amorphous InGaZnO4 of low density (4.75 g/cm³), O atom (bonded to 1 In, 1 Ga and 1 Zn; 2.90 Å from the defect) at an O vacancy holding one H (charge -1; as H on metal; the missing O was bonded to 2 In and 1 Ga; nearest metals Ga at 1.8 Å, In at 2.2 Å, Zn at 2.7 Å, Ga at 3.0 Å and In at 3.2 Å) by HSE06 on r2SCAN geometries (remark: such values missed their lab check; a learned potential made the glass; it may ionize in a larger cell; metals trap two of the electrons, and in HSE06 such forms are almost never as stable as charge +1) -> C_Q (e²qQ/h) of ¹⁷O 5.47 MHz